Simulation summary

Q: What does r²SCAN give for a neutral Sc vacancy in Sc3InS (space group Pm-3m) (40-atom cell)?
A: The mean outward shift of the defect site's first shell of neighbours is -0.264 Å and the largest shift of a host atom is 0.264 Å.

Q: What does r²SCAN give for the point defect Vac_Ge^{×} in Ti4Si3Ge (space group P2/m) (32-atom simulation cell)?
A: The mean outward shift of the defect site's first shell of neighbours is -0.035 Å and the largest shift of a host atom is 0.132 Å.

Q: What does r²SCAN give for the point defect Vac_P^{×} (next to 4 Ga) in Ga7AlN6P2 (space group Pm) (32-atom simulation cell)?
A: The mean outward shift of the defect site's first shell of neighbours is -0.209 Å and the largest shift of a host atom is 0.409 Å.

Task: estimate the r²SCAN result for a neutral Sn vacancy in AgSn4 (space group C2/m) (30-atom cell).
Answer: mean outward shift of the defect site's first shell of neighbours -0.102 Å and largest shift of a host atom 0.670 Å

Q: What does r²SCAN give for the point defect Vac_W^{×} in Nb6WRh (space group I4/mmm) (32-atom simulation cell)?
A: The mean outward shift of the defect site's first shell of neighbours is -0.032 Å and the largest shift of a host atom is 0.036 Å.

Q: What does r²SCAN give for a neutral Sc vacancy (site 3 of 6) in YSc6GaN8 (space group Pmm2) (32-atom cell)?
A: The mean outward shift of the defect site's first shell of neighbours is 0.188 Å and the largest shift of a host atom is 0.484 Å.

Q: What does r²SCAN give for the point defect Vac_W^{×} in TaWSi (space group Pnma) (24-atom simulation cell)?
A: The mean outward shift of the defect site's first shell of neighbours is -0.068 Å and the largest shift of a host atom is 0.242 Å.

Task: estimate the r²SCAN result for the point defect Vac_O^{×} (5-fold site) in Sr2NiPoO6 (space group C2/m) (30-atom simulation cell) (remark: doubtful: a label or description may not fit the structure that was computed).
Answer: mean outward shift of the defect site's first shell of neighbours -0.174 Å

Q: What does r²SCAN give for the point defect Vac_Mg^{×} (next to 3 Ga and 6 Mg) in BaMg3Ga2 (space group P-1) (36-atom simulation cell)?
A: The mean outward shift of the defect site's first shell of neighbours is -0.053 Å and the largest shift of a host atom is 0.310 Å.

Task: estimate the r²SCAN result for a neutral Ge vacancy (site 4 of 8) in SnGe2 (space group Pmm2) (24-atom cell).
Answer: mean outward shift of the defect site's first shell of neighbours -0.216 Å and largest shift of a host atom 0.367 Å

Q: What does r²SCAN give for the point defect Sn_Ni^{×} in Ni3Sn7 (space group Im-3m) (40-atom simulation cell)?
A: The mean outward shift of the defect site's first shell of neighbours is 0.247 Å and the largest shift of a host atom is 0.325 Å.

Q: What does r²SCAN give for a neutral Cu vacancy in ScTiCu4Al2 (space group Fddd) (32-atom cell)?
A: The mean outward shift of the defect site's first shell of neighbours is -0.021 Å and the largest shift of a host atom is 0.152 Å.